Simulation summary

Li2SiSeO6 in R3, using the Li2SiTeO6 cell parameters
functional: r²SCAN
computed band gap: 3.16 eV

ordered K0.5Rb0.5SeO4F in P1
functional: r²SCAN+rVV10
computed band gap: 3.53 eV

copper aluminate spinel, +1% [111] uniaxial strain
functional: r²SCAN
computed band gap: 0.00 eV

LaPtSn2Si in I4mm
functional: AM05
computed band gap: 0.00 eV

Zr4Si2CN in P-3m1, using the Ti4Si2CN cell parameters
functional: HSE06
computed band gap: 0.00 eV

AuCN (gold(I) cyanide) in R3m
functional: HSE06+D3
computed band gap: 4.43 eV

MgZnSiO4 in Cm
functional: AM05
computed band gap: 2.73 eV

VSnO4 in Pmn21
functional: LDA
computed band gap: 0.00 eV

ordered Mo0.5W0.5Ir2In in P4/mmm
functional: HSE06
computed band gap: 0.00 eV

TeSeO4 in Ima2, ε_biax = -3% in the (100) plane
functional: HSE06
computed band gap: 3.94 eV

VMo2PtSe8 in P2/m
functional: HSE06
remark: doubtful
computed band gap: 0.00 eV

Nb3Si5C8 in P3m1, at 6 GPa
functional: HSE06
computed band gap: 0.00 eV

C12H4F4Cl2O2 in P-1, at 1 GPa
functional: r²SCAN
computed band gap: 1.20 eV

CrPt6Bi in P4/mmm
functional: rSCAN
computed band gap: 0.00 eV

L12 TiPd3 in Pm-3m, (111) biaxial strain, ε∥ = +2.4%, ε⊥ = 0
functional: PBEsol
computed band gap: 0.00 eV

SiNH6F in R3m
functional: rev-vdW-DF2
computed band gap: 4.87 eV

ordered In0.4Ga0.6P in Cm, using the In2Ga3As5 cell parameters
functional: PBEsol
computed band gap: 0.35 eV
observed: In0.4Ga0.6P (alloy, F-43m): band gap = 1.85 eV (approximate; 30-35 nm film made by In ion implantation of GaP(111) and annealing)

C9H4IN3S2 in P21/c
functional: r²SCAN+rVV10
computed band gap: 1.70 eV

MgGa2O4 (magnesium gallate) in Cmce
functional: HSEsol
computed band gap: 3.65 eV

Sn2SiSe3S in Cc
functional: HSE06
computed band gap: 1.88 eV

Cu2ZnSi2 in C2/m
functional: LDA
computed band gap: 0.00 eV

LuGaH4F2 in I4/mmm
functional: vdW-DF
computed band gap: 1.95 eV

titanite-type CaGe2O5 in C2/c, at 8 GPa
functional: HSE06
computed band gap: 5.10 eV

C2H9N4O4P in Cc, at 1 GPa
functional: HSE06+D3
computed band gap: 6.55 eV